Within RPBE, Ti solute at the (10-12)[1-210] STGB in hcp Ru (with 1.46 solute atoms per square nanometre) (remark: the same calculation in r2SCAN missed its lab check) is found to have a segregation energy from its most stable site in bulk Ru (negative if bound) (most stable site) of -0.37 eV.